{"compound": "rhombohedral AlLaO3", "system": "shear strain of +2.25% between the [1-100] and [11-20] directions", "method": "DFT (r2SCAN)", "remark": "without LO-TO splitting", "highest phonon wavenumber at q = 0 (without LO–TO splitting) [cm⁻¹]": 766}
{"compound": "Be2Ge2PBi2As", "space_group": "P1", "method": "hybrid DFT (HSE06)", "direction-averaged hole mass mh (harmonic mean) [m_e]": 0.127, "mixing enthalpy with respect to C2 Be2Ge2PAs3 and C2 Be2Ge2PBi3 [meV per atom]": 11.89}
{"compound": "L12 Rh3Ta", "system": "shear strain of +2.25% between the [110] and [001] directions", "method": "PET-OMat-S (machine-learned potential)", "remark": "without LO-TO splitting", "highest phonon wavenumber at q = 0 (without LO–TO splitting) [cm⁻¹]": 230}
{"compound": "ZrSiC2", "space_group": "Pmn2_1", "method": "r2SCAN+SOC", "electronic density of states near the Fermi level (within about 0.2 eV) [states/eV per atom]": 0.166}
{"compound": "Ga2Li2S3Se", "space_group": "C2", "system": "shear strain of +2.25% between the [001] and [010] directions", "method": "DFT (r2SCAN)", "mean NN distance [Å]": 2.333, "shortest bond length from Se to its first coordination sphere [Å]": 2.394, "d_max from Se to its first coordination shell [Å]": 2.544}
{"compound": "AlInZnS4", "space_group": "I-4", "method": "rev-vdW-DF2", "volume per atom [Å³ per atom]": 22.4}
{"compound": "YTiAl4", "space_group": "F-43m", "method": "r2SCAN+D3(BJ)", "calculated energy gap [eV]": 0.00}
{"compound": "FePt2", "space_group": "Immm", "method": "hybrid DFT (HSE06)", "remark": "doubtful: it relaxed to a cell whose proportions differ from the given one's by over 8%", "calculated energy gap [eV]": 0.00}
{"compound": "tetragonal perovskite TiPbO3", "system": "shear strain of +1.2% between the [100] and [001] directions", "method": "hybrid DFT (HSE06)", "calculated energy gap [eV]": 2.98}
{"compound": "FeMn2CrHf2", "space_group": "C2/m", "method": "DFT-PBEsol", "lowest optical phonon frequency at Γ (imaginary shown as negative) [cm⁻¹]": 142.7}
{"compound": "SrMg4", "space_group": "I4/m", "method": "DFT-PBEsol", "K0 [GPa]": 27}
{"compound": "AlCu2Mo", "space_group": "P4mm", "method": "rSCAN", "electronic density of states near the Fermi level (within about 0.2 eV) [states/eV per atom]": 0.382, "mean Fermi velocity ⟨vF⟩ [10⁵ m/s]": 5.442}
{"compound": "WTaHf2C4", "space_group": "Cmmm", "method": "WC", "remark": "doubtful: it includes the strain energy of another functional's geometry", "ΔHf [eV atom⁻¹]": -0.66}
{"compound": "MoAs2", "space_group": "C2/m", "system": "+1.5% strain applied along the [001] axis", "method": "MGGAC", "electronic density of states near the Fermi level (within about 0.2 eV) [states/eV per atom]": 0.288}
{"compound": "AlZn3ScO6", "space_group": "R3m", "method": "DFT-PBEsol", "CBM effective mass [m_e]": 0.32}
{"compound": "SrGeP2O8", "space_group": "C2/m", "system": "-1% uniaxial strain along [010]", "method": "r2SCAN+D3(BJ)-ATM", "mean high-frequency relative permittivity": 2.797, "long-wavelength refractive index n∞ averaged over polarisation directions": 1.672}
{"compound": "MgCN2", "space_group": "R-3m", "system": "-3% uniaxial strain along [11-20]", "method": "hybrid DFT (HSE06)", "calculated minimum direct energy gap [eV]": 5.973}
{"compound": "Sc2HfB6", "space_group": "P6/mmm", "method": "DFT (r2SCAN)", "volume per atom [Å³ per atom]": 10.0}
{"compound": "PbCdS2", "space_group": "R3m", "system": "in the CdHgS2 lattice", "method": "DFT-PBEsol", "lowest optical phonon frequency at Γ (imaginary shown as negative) [cm⁻¹]": -49.42}
{"compound": "RuNi2Cu", "space_group": "P-6m2", "system": "-2.25% uniaxial strain along [1-100], other dimensions held", "method": "hybrid DFT (HSE06)", "electronic density of states near the Fermi level (within about 0.2 eV) [states/eV per atom]": 0.613, "mean Fermi velocity ⟨vF⟩ [10⁵ m/s]": 5.093}
{"compound": "Al2Ru", "space_group": "Fddd", "method": "DFT (r2SCAN)", "d_max from Ru to its first coordination shell [Å]": 2.720}
{"compound": "SnHgAg2S2Se2", "space_group": "Fmm2", "system": "-2.4% isotropic strain within the (001) plane", "method": "PET-OMAD-S (machine-learned potential)", "remark": "without LO-TO splitting", "highest phonon wavenumber at q = 0 (without LO–TO splitting) [cm⁻¹]": 312}
{"compound": "CoZr2", "space_group": "I4/mcm", "method": "HSE03", "remark": "without LO-TO splitting", "highest phonon wavenumber at q = 0 (without LO–TO splitting) [cm⁻¹]": 206}
{"compound": "Mg2SnS3O", "space_group": "Cm", "method": "hybrid DFT (HSE06)", "CBM effective mass [m_e]": 0.28}
{"compound": "InGaSe3", "space_group": "Cc", "method": "DFT-PBEsol", "Hill-averaged shear modulus GH [GPa]": 16.36, "E_VRH [GPa]": 40.82, "highest Gamma-point phonon wavenumber of the calculated cell [cm⁻¹]": 272.4, "polycrystalline Poisson's ratio ν (Hill average)": 0.247, "longitudinal wave velocity of the polycrystalline aggregate [km/s]": 3.045, "speed of sound (shear waves, polycrystal) [km/s]": 1.764}
{"compound": "tetragonal YC2", "space_group": "I4/mmm", "method": "hybrid DFT (HSE06)", "remark": "without LO-TO splitting", "highest phonon wavenumber at q = 0 (without LO–TO splitting) [cm⁻¹]": 1720}
{"compound": "YRb3I6", "space_group": "R-3", "method": "DFT (LDA)", "lowest optical phonon frequency at Γ (imaginary shown as negative) [cm⁻¹]": 33.35}
{"compound": "Zn4BeSSe4", "space_group": "R3m", "method": "OFR2", "volume per atom [Å³ per atom]": 20.6}
{"compound": "Lu3LaS8", "space_group": "P1", "method": "DFT-PBEsol", "direction-averaged hole mass mh (harmonic mean) [m_e]": 1.050, "Hill-averaged shear modulus GH [GPa]": 28.91, "E_VRH [GPa]": 77.03, "polycrystalline Poisson's ratio ν (Hill average)": 0.332, "longitudinal wave velocity of the polycrystalline aggregate [km/s]": 4.463}
{"compound": "Al3GaSb2As2", "space_group": "Pmm2", "method": "PET-MAD-S 1.6 (machine-learned potential)", "Hill-averaged shear modulus GH [GPa]": 33.43, "E_VRH [GPa]": 84.13, "highest Gamma-point phonon wavenumber of the calculated cell [cm⁻¹]": 349.9, "mixing enthalpy with respect to Pmm2 GaAl3As4 and Pmm2 GaAl3Sb4 [meV per atom]": 33.27, "polycrystalline Poisson's ratio ν (Hill average)": 0.258, "empirically predicted hardness HV [GPa]": 5.049}
{"compound": "Ga4TeSeS2", "space_group": "R3m", "method": "rVV10", "K0 [GPa]": 32}
{"compound": "Cs5RbAu2Br4", "space_group": "C2", "method": "DFT-PBEsol", "K0 [GPa]": 12}